First-principles data

r2SCAN gives a (110)-oriented surface of Fe3Ga4 in C2/m, no. 12 (a half layer of Fe termination above a half layer of Fe and Ga) a direction-averaged surface stress (tensile positive) of 1.7 N/m.